Computed values

CHfZr in #74 by r2SCAN meta-GGA => r2SCAN square-wire resistivity ρ (w = 8 nm, T = 300 K) 47.2 micro-ohm cm
V3N2 in R-3c by r2SCAN meta-GGA => r2SCAN square-wire resistivity ρ (w = 8 nm, T = 300 K) 65.6 micro-ohm cm
BiSc₃Te₂ in #166 by r2SCAN meta-GGA => r2SCAN square-wire resistivity ρ (w = 8 nm, T = 300 K) 52.9 micro-ohm cm
SrAgIn4 in Cmcm by r2SCAN meta-GGA => r2SCAN square-wire resistivity ρ (w = 8 nm, T = 300 K) 43.4 micro-ohm cm
AsBaPd₂Sn in #11 by r2SCAN meta-GGA => r2SCAN square-wire resistivity ρ (w = 8 nm, T = 300 K) 47.1 micro-ohm cm
Ca₂GaSi₃ in #44 by r2SCAN meta-GGA => r2SCAN square-wire resistivity ρ (w = 8 nm, T = 300 K) 36.2 micro-ohm cm
N₂ScTi₂ in #166 by r2SCAN meta-GGA => r2SCAN square-wire resistivity ρ (w = 8 nm, T = 300 K) 55.4 micro-ohm cm
rock salt ScSe by r2SCAN meta-GGA => r2SCAN square-wire resistivity ρ (w = 8 nm, T = 300 K) 62.6 micro-ohm cm
maslovite (BiPtTe) by r2SCAN meta-GGA => r2SCAN square-wire resistivity ρ (w = 8 nm, T = 300 K) 66.3 micro-ohm cm
Al₈CaCu₄ in #139 by r2SCAN meta-GGA => r2SCAN square-wire resistivity ρ (w = 8 nm, T = 300 K) 26.1 micro-ohm cm
Cu₃La₂Pd in #69 by r2SCAN meta-GGA => r2SCAN square-wire resistivity ρ (w = 8 nm, T = 300 K) 42.5 micro-ohm cm
half-Heusler NiSbZn by r2SCAN meta-GGA => r2SCAN square-wire resistivity ρ (w = 8 nm, T = 300 K) 18.2 micro-ohm cm
CaGe₂N₂Sr₂ in #11 by r2SCAN meta-GGA => r2SCAN square-wire resistivity ρ (w = 8 nm, T = 300 K) 16.5 micro-ohm cm
Sc3As2Se in Immm by r2SCAN meta-GGA => r2SCAN square-wire resistivity ρ (w = 8 nm, T = 300 K) 29.9 micro-ohm cm
Au₂CsIn₂ in #139 by r2SCAN meta-GGA => r2SCAN square-wire resistivity ρ (w = 8 nm, T = 300 K) 55.1 micro-ohm cm
LiO₃Sc₂ in #65 by r2SCAN meta-GGA => r2SCAN square-wire resistivity ρ (w = 8 nm, T = 300 K) 29.4 micro-ohm cm